Calculated properties

Task: estimate the RPBE//rev-vdW-DF2 result for the surface reaction cyclo[C(CH2)CCCHCH(O)](ads) → cyclo[C(CH)CCCHCH(O)](ads) + H(ads) on Ir(100).
Answer: intrinsic activation energy of the surface step, from the adsorbed reactant 1.02 eV

Task: estimate the rev-vdW-DF2 result for CH3OH(ads) → CH3(ads) + OH(ads) on Ru(0001) at an acac precoverage of 2.5 nm⁻² (1.59 nm² cell, acac: acetylacetonate) (remark: this method missed its lab check on clean surfaces' barriers; the barrier may be too high, as the path starts above the reactants' lowest state; the barrier may be too low, as DFT didn't follow the whole path).
Answer: intrinsic activation energy of the surface step, from the adsorbed reactant 1.74 eV, activation energy of the reverse reaction from the separately adsorbed products 2.73 eV and transition-state energy relative to the gas-phase reactant 0.90 eV

Task: estimate the optB88-vdW//rev-vdW-DF2 result for the bond scission of adsorbed CHCCHCHCCH that gives CHCCHCHCC* and H* on rhodium (100) (remark: the same calculation in rev-vdW-DF2 missed its lab check).
Answer: intrinsic activation energy of the surface step, from the adsorbed reactant 0.83 eV and transition-state energy relative to the gas-phase reactant -5.47 eV

Q: What does r2SCAN+rVV10//rev-vdW-DF2 give for the reaction H2* → 2 H* on Mo(110) precovered with 1.7 acac per nm² (1.75 nm² cell, acac: acetylacetonate) (remark: the same calculation in rev-vdW-DF2 missed its lab check on clean surfaces' barriers; the search may have missed a lower arrangement of the layer)?
A: The intrinsic activation energy of the surface step, from the adsorbed reactant is 0.13 eV, the activation energy of the reverse reaction from the separately adsorbed products is 1.42 eV and the transition-state energy relative to the gas-phase reactant is -0.41 eV.